Computed values

Mn2P2O7 (P21/c), -0.8% biaxial strain in the (001) plane by LDA (remark: not the ground state) → net magnetic moment 0.91 μB per atom
tetragonal ErTaO4 (erbium tantalate) (I-4m2) by PBE → net magnetic moment 0.50 μB per atom
L12 Ni3Mn (Pm-3m) by PBEsol → net magnetic moment 1.19 μB per atom [experimental value: saturation moment per atom = 1.1 μB (Cu3Au type, 0 K, ordered)]
NbIrCoNi (Pmmm) by PBE → net magnetic moment 0.14 μB per atom
orthorhombic FeCoNi2 (Cmmm) by LDA → net magnetic moment 1.40 μB per atom
monoclinic NiZn2Ta2O8 (C2/c) by PBE+U → net magnetic moment 0.15 μB per atom
monoclinic LiMnOF2 (C2/c) by r2SCAN → net magnetic moment 0.80 μB per atom
tetragonal CoCdIn4 (I4/mcm) by PBE → net magnetic moment 0.00 μB per atom
monoclinic MnFe3Ni4 (P2/m), -0.75% biaxial strain in the (001) plane by PBEsol → net magnetic moment 1.44 μB per atom
tetragonal Mn2Al2PbSi (P4mm), spins alternating (001) planes by LDA → net magnetic moment 0.00 μB per atom
cubic MnCoS (F-43m) by revTPSS → net magnetic moment 1.33 μB per atom
C14 Laves phase TiFe2 by SCAN (remark: doubtful) → net magnetic moment 1.12 μB per atom
cubic LuVO3 (Pm-3m) by PBEsol (remark: doubtful) → net magnetic moment 0.11 μB per atom
monoclinic La2Ru3Fe3Si4 (P2/m), -1% uniaxial strain along [010] by r2SCAN → net magnetic moment 0.43 μB per atom
TiCr2Ge6 (C222) by PBE → net magnetic moment 0.22 μB per atom
monoclinic Fe3CoB4 (Pm) by WC → net magnetic moment 0.43 μB per atom
Lu2Mn5Zn12 (R-3m) by PBE → net magnetic moment 0.12 μB per atom
orthorhombic CoCu (Pmm2) by PBEsol → net magnetic moment 0.76 μB per atom
tetragonal Sr5ScMn2O10 (I4/mmm) by r2SCAN → net magnetic moment 0.39 μB per atom
orthorhombic TaMoCo4Ni2 (Amm2), -0.8% biaxial strain in the (010) plane by LDA → net magnetic moment 0.07 μB per atom
Cr2HfZrN4 (Cmmm), -4.5% biaxial strain in the (001) plane by HSEsol → net magnetic moment 0.80 μB per atom
trigonal ZrVS2Se2 (P-3m1) by PBE+D3(BJ) → net magnetic moment 0.18 μB per atom
CsCl-type cobalt monosilicide by HSEsol → net magnetic moment 0.48 μB per atom
monoclinic LuV3O9 (P21/m) by PBE+U → net magnetic moment 0.00 μB per atom
monoclinic CrSeO4 (C2/c), on the lattice of PdSeO4 by PBEsol → net magnetic moment 0.67 μB per atom
orthorhombic Y5Fe2Co3Ge (Cmcm) by PBE → net magnetic moment 0.00 μB per atom
V2S5 (Cmmm), at 1.5 GPa by PBE → net magnetic moment 0.12 μB per atom
O'3-sodium nickel oxide (C2/m) by revPBE+U → net magnetic moment 0.25 μB per atom
orthorhombic gadolinium scandate, +0.8% uniaxial strain along [010] by r2SCAN → net magnetic moment 1.40 μB per atom
tetragonal Sr4MoWCr2O12 (I4/mmm) by LDA (remark: not the ground state) → net magnetic moment 0.20 μB per atom
La2FeAlO6 (P4/mmm), at 4.5 GPa by PBE (remark: doubtful) → net magnetic moment 0.25 μB per atom
Mn3Ni6InGa2 (P-3m1), +2.4% biaxial strain in the (0001) plane, other dimensions held by PBEsol → net magnetic moment 1.04 μB per atom